r²SCAN+U run on MnVSbO6 [P2_1/c, monoclinic], temperature: 300 (remark: without scattering by spins) finished: largest eigenvalue of κ_lat (r2SCAN+U, phonon BTE, T = 300 K) = 7.05 W/(m K), κl,avg (300 K, isotopically pure, BTE, r²SCAN+U) = 5.70 W/(m K), κph,a (300 K, r2SCAN+U BTE) = 5.46 W/(m K), r2SCAN+U phonon thermal conductivity in the b direction at 300 K from the Boltzmann transport equation = 7.05 W/(m K), phonon thermal conductivity in the c direction at 300 K from the BTE with r2SCAN+U force constants = 4.40 W/(m K)
r²SCAN+U run on Ti2V(PO4)3 [Cmcm, orthorhombic], temperature: 300 (remark: without scattering by spins) finished: largest eigenvalue of κ_lat (r2SCAN+U, phonon BTE, T = 300 K) = 18.92 W/(m K), κl,avg (300 K, isotopically pure, BTE, r²SCAN+U) = 15.01 W/(m K), κph,a (300 K, r2SCAN+U BTE) = 18.92 W/(m K), r2SCAN+U phonon thermal conductivity in the b direction at 300 K from the Boltzmann transport equation = 15.28 W/(m K), phonon thermal conductivity in the c direction at 300 K from the BTE with r2SCAN+U force constants = 10.62 W/(m K)
r²SCAN+U run on Cu2NiSiO5 [C2/m, monoclinic], temperature: 300, grain: 1 (remark: without scattering by spins) finished: largest eigenvalue of κ_lat (r2SCAN+U, phonon BTE, T = 300 K) = 10.75 W/(m K), κl,avg (300 K, isotopically pure, BTE, r²SCAN+U) = 6.96 W/(m K), κph,a (300 K, r2SCAN+U BTE) = 7.15 W/(m K), r2SCAN+U phonon thermal conductivity in the b direction at 300 K from the Boltzmann transport equation = 5.71 W/(m K), phonon thermal conductivity in the c direction at 300 K from the BTE with r2SCAN+U force constants = 10.45 W/(m K)
r²SCAN+U run on Gd3CuO6 [P-1, triclinic], temperature: 300, grain: 20 (remark: without scattering by spins) finished: largest eigenvalue of κ_lat (r2SCAN+U, phonon BTE, T = 300 K) = 4.10 W/(m K), κl,avg (300 K, isotopically pure, BTE, r²SCAN+U) = 3.65 W/(m K), κph,a (300 K, r2SCAN+U BTE) = 4.08 W/(m K), r2SCAN+U phonon thermal conductivity in the b direction at 300 K from the Boltzmann transport equation = 3.69 W/(m K), phonon thermal conductivity in the c direction at 300 K from the BTE with r2SCAN+U force constants = 3.25 W/(m K)
r²SCAN+U+rVV10 run on TiGeO4 [Cmmm, orthorhombic] finished: largest eigenvalue of κ_lat (r2SCAN+U, phonon BTE, T = 300 K) = 33.74 W/(m K)
r²SCAN+U run on MgNiGe2O6 [R3, rhombohedral], temperature: 300, grain: 50 (remark: without scattering by spins) finished: largest eigenvalue of κ_lat (r2SCAN+U, phonon BTE, T = 300 K) = 17.25 W/(m K), κl,avg (300 K, isotopically pure, BTE, r²SCAN+U) = 16.89 W/(m K), κph,a (300 K, r2SCAN+U BTE) = 17.25 W/(m K), r2SCAN+U phonon thermal conductivity in the b direction at 300 K from the Boltzmann transport equation = 17.25 W/(m K), phonon thermal conductivity in the c direction at 300 K from the BTE with r2SCAN+U force constants = 14.99 W/(m K)
r²SCAN+U run on ScVO3 [Ibca, orthorhombic], temperature: 300 (remark: without scattering by spins) finished: largest eigenvalue of κ_lat (r2SCAN+U, phonon BTE, T = 300 K) = 16.73 W/(m K), κl,avg (300 K, isotopically pure, BTE, r²SCAN+U) = 16.12 W/(m K), κph,a (300 K, r2SCAN+U BTE) = 16.73 W/(m K), r2SCAN+U phonon thermal conductivity in the b direction at 300 K from the Boltzmann transport equation = 16.67 W/(m K), phonon thermal conductivity in the c direction at 300 K from the BTE with r2SCAN+U force constants = 14.95 W/(m K)
r²SCAN+U run on TiVO3 [R-3, rhombohedral], temperature: 300 (remark: without scattering by spins) finished: largest eigenvalue of κ_lat (r2SCAN+U, phonon BTE, T = 300 K) = 17.47 W/(m K), κl,avg (300 K, isotopically pure, BTE, r²SCAN+U) = 15.88 W/(m K), κph,a (300 K, r2SCAN+U BTE) = 14.98 W/(m K), r2SCAN+U phonon thermal conductivity in the b direction at 300 K from the Boltzmann transport equation = 14.98 W/(m K), phonon thermal conductivity in the c direction at 300 K from the BTE with r2SCAN+U force constants = 17.47 W/(m K)
r²SCAN+U+rVV10 run on Ti3GeO8 [C222, orthorhombic] finished: largest eigenvalue of κ_lat (r2SCAN+U, phonon BTE, T = 300 K) = 14.85 W/(m K), vdW-corrected r²SCAN+U gain in phonon thermal conductivity at 300 K with all elements monoisotopic = 0.71 %
r²SCAN+U+rVV10 run on CaCu2O4 [I4_1/a, tetragonal] finished: largest eigenvalue of κ_lat (r2SCAN+U, phonon BTE, T = 300 K) = 22.28 W/(m K)
r²SCAN+U run on CoGa2O4 [Fd-3m, cubic], temperature: 300 (remark: without scattering by spins) finished: largest eigenvalue of κ_lat (r2SCAN+U, phonon BTE, T = 300 K) = 24.18 W/(m K), κl,avg (300 K, isotopically pure, BTE, r²SCAN+U) = 24.32 W/(m K), κph,a (300 K, r2SCAN+U BTE) = 24.18 W/(m K), r2SCAN+U phonon thermal conductivity in the b direction at 300 K from the Boltzmann transport equation = 24.18 W/(m K), phonon thermal conductivity in the c direction at 300 K from the BTE with r2SCAN+U force constants = 24.18 W/(m K); vs measured: thermal conductivity 13.4 W/(m K) (spinel, single crystal, 298 K)
r²SCAN+U run on NaVO2 [R-3m], temperature: 300 (remark: without scattering by spins) finished: largest eigenvalue of κ_lat (r2SCAN+U, phonon BTE, T = 300 K) = 14.22 W/(m K), κl,avg (300 K, isotopically pure, BTE, r²SCAN+U) = 11.97 W/(m K), κph,a (300 K, r2SCAN+U BTE) = 14.21 W/(m K), r2SCAN+U phonon thermal conductivity in the b direction at 300 K from the Boltzmann transport equation = 14.04 W/(m K), phonon thermal conductivity in the c direction at 300 K from the BTE with r2SCAN+U force constants = 8.43 W/(m K)
r²SCAN+U run on Cr2O(PO4) [Pnma], temperature: 300, grain: 50 (remark: without scattering by spins) finished: largest eigenvalue of κ_lat (r2SCAN+U, phonon BTE, T = 300 K) = 9.43 W/(m K), κl,avg (300 K, isotopically pure, BTE, r²SCAN+U) = 8.47 W/(m K), κph,a (300 K, r2SCAN+U BTE) = 6.81 W/(m K), r2SCAN+U phonon thermal conductivity in the b direction at 300 K from the Boltzmann transport equation = 9.43 W/(m K), phonon thermal conductivity in the c direction at 300 K from the BTE with r2SCAN+U force constants = 8.99 W/(m K)
r²SCAN+U run on SnVO4 [P-42_1m, tetragonal], temperature: 300 (remark: without scattering by spins) finished: largest eigenvalue of κ_lat (r2SCAN+U, phonon BTE, T = 300 K) = 9.79 W/(m K), κl,avg (300 K, isotopically pure, BTE, r²SCAN+U) = 9.26 W/(m K), κph,a (300 K, r2SCAN+U BTE) = 8.87 W/(m K), r2SCAN+U phonon thermal conductivity in the b direction at 300 K from the Boltzmann transport equation = 8.87 W/(m K), phonon thermal conductivity in the c direction at 300 K from the BTE with r2SCAN+U force constants = 9.79 W/(m K)
r²SCAN+U run on Li3Cr2VO6 [C2/m, monoclinic], temperature: 300 (remark: without scattering by spins) finished: largest eigenvalue of κ_lat (r2SCAN+U, phonon BTE, T = 300 K) = 11.41 W/(m K), κl,avg (300 K, isotopically pure, BTE, r²SCAN+U) = 9.37 W/(m K), κph,a (300 K, r2SCAN+U BTE) = 11.41 W/(m K), r2SCAN+U phonon thermal conductivity in the b direction at 300 K from the Boltzmann transport equation = 10.75 W/(m K), phonon thermal conductivity in the c direction at 300 K from the BTE with r2SCAN+U force constants = 6.37 W/(m K)
r²SCAN+U run on PtVO4 [Cmmm, orthorhombic], temperature: 300 (remark: without scattering by spins) finished: largest eigenvalue of κ_lat (r2SCAN+U, phonon BTE, T = 300 K) = 75.06 W/(m K), κl,avg (300 K, isotopically pure, BTE, r²SCAN+U) = 47.74 W/(m K), κph,a (300 K, r2SCAN+U BTE) = 34.94 W/(m K), r2SCAN+U phonon thermal conductivity in the b direction at 300 K from the Boltzmann transport equation = 32.26 W/(m K), phonon thermal conductivity in the c direction at 300 K from the BTE with r2SCAN+U force constants = 75.06 W/(m K)